{"compound": "TiN/o-Hf0.5Zr0.5O2/TiN stack in short circuit ((001)-oriented Pca2_1 film, Ti-terminated (111) electrodes)", "system": "8 cation planes thick, ordered alloy, rock-salt TiN strained to fit the film, abrupt single-domain model, polarization counted from cubic fluorite, with 1/2 O removed for each outermost cation at its top interface, polarized toward the top interface, at the interface that the polarization points toward", "method": "r2SCAN+rVV10", "remark": "not checked against measurements; the film became distorted at an interface; the film reconstructed here", "areal density of Hf(film)–Ti(electrode) contacts [per nm²]": 12.6, "length of the shortest contact between hafnium in the film and titanium in the electrode [angstrom]": 2.89, "avg. contact length, film Hf to electrode Ti [angstrom]": 3.21}